Compound & Symmetry & System & Method & Remark & Result & lab value \\
\hline
intermetallic Cs$_{3}$KAu$_{2}$Bi$_{2}$ & Pm & - & Hartree-Fock & - & mixing energy relative to Cs$_{2}$AuBi and K$_{2}$AuBi in the Cmcm structure 10.93 meV/atom & - \\
CaIn$_{2}$S$_{3}$O & Cm & - & SevenNet-0 (machine-learned potential) & - & volume per atom 21.9 Å^3/atom & - \\
Ca$_{2}$C$_{4}$N$_{4}$Se$_{3}$S & P1 & - & MACE-MPA-0+D3(BJ) (machine-learned potential) & - & volume per atom 18.9 Å^3/atom & - \\
Mg$_{3}$BN$_{3}$ (magnesium boron nitride) & P4/mmm & - & GGA-PBEsol & - & B$_{0}$ 121 GPa & - \\
gallium aluminum arsenide (GaAl$_{2}$As$_{3}$) & C222 & - & GGA-PBEsol & - & lowest zone-centre optic mode frequency (negative when imaginary) 76.63 cm-1 & - \\
lithium silver hydride (LiAg$_{4}$H$_{5}$) & I4/m & - & GGA-PBEsol & - & elastic stiffness coefficient c$_{33}$ 97.15 GPa; elastic stiffness coefficient c$_{44}$ 35.94 GPa; Voigt-Reuss-Hill Poisson ratio ν$_{VRH}$ 0.371; longitudinal wave speed c$_{L}$ in a polycrystal 3.619 km/s; transverse acoustic velocity v$_{T}$ in polycrystalline form 1.637 km/s; Debye temperature derived from elastic moduli 252.5 K & - \\
lanthanum indium germanide (La$_{2}$InGe) & Amm2 & - & r²SCAN & - & a-axis length 4.321 Å; cell length b 4.722 Å; c-axis length 11.77 Å; calculated density 6.435 g/cm^3; average nearest-neighbour interatomic distance 3.040 Å & - \\
InGaSTe$_{2}$ & Cc & - & GGA-PBEsol & doubtful & ε$_{∞}$ (isotropic average) 8.897; n$_{avg}$ (long-wavelength limit, mean over directions) 2.983 & - \\
PbGe$_{3}$Se$_{2}$Te$_{2}$ & Cm & - & GGA-PBEsol & - & ΔH$_{f}$ -0.22 eV per atom & - \\
intermetallic Y$_{3}$Ni$_{2}$Ag & P4/mmm & - & LDA & - & electronic density of states near the Fermi level (within about 0.2 eV) 0.768 states/eV per atom & - \\
HfVGe2 & Imm2 & - & PBEsol+DMFT & - & largest screened d-shell local moment in the paramagnetic phase 0.725 μB; largest equal-time local magnetic moment of any d shell 2.052 μB; quasiparticle mass enhancement 1.440 & - \\
indium gallium telluride (InGaTe$_{3}$) & Cmc2$_{1}$ & - & HSE06+D3(BJ) & - & volume per atom 30.3 Å^3/atom & - \\
SiSTe & P2$_{1}$/c & - & PET-OMAD-S+D3(BJ) (machine-learned potential) & - & ΔH$_{f}$ -0.34 eV per atom & - \\
L11 PdAg & - & - & vdW-DF-cx & - & volume per atom 15.5 Å^3/atom & - \\
CdHgZn2S4 & Cm & +1.5% uniaxial strain along [010] & GGA-PBEsol & doubtful & static k value 11.5 & - \\
titanium aluminum nitride (Ti$_{6}$Al$_{2}$N) & P$\bar{3}$m1 & - & LDA & - & volume per atom 14.3 Å^3/atom & - \\
Mg$_{2}$La$_{2}$Sb$_{2}$N & I4/mmm & - & HSE & - & B$_{0}$ 64 GPa & - \\
manganese aluminum germanide (Mn$_{2}$AlGe) & I4mm & - & OFR2 & - & volume per atom 13.2 Å^3/atom & - \\
Nb3Te2 & I4/mmm & +1% biaxial strain in the (001) plane & HSE06+D3(BJ) & - & lowest zone-centre optic mode frequency (negative when imaginary) 54.88 cm-1 & - \\
intermetallic TiAu$_{5}$ & Cmmm & - & EAM (force field) & without LO-TO splitting & highest Γ-point phonon frequency 189 cm-1 & - \\
intermetallic ZrIrAgAl & F$\bar{4}$3m & - & HSE & - & electronic density of states near the Fermi level (within about 0.2 eV) 0.586 states/eV per atom; mean Fermi speed 4.408 10⁵ m/s & - \\
InBN$_{2}$ & P$\bar{4}$m2 & - & MS-B86bl & - & volume per atom 10.1 Å^3/atom & - \\
SrSnO$_{3}$ (strontium stannate) & Imma & - & LDA & - & calculated energy band gap 1.81 eV & SrSnO3 (perovskite, Pnma): optical gap = 4.06 eV \\
lanthanum cadmium mercury silicide (LaCd$_{2}$HgSi) & I4mm & - & HSE & - & calculated energy band gap 0.00 eV & - \\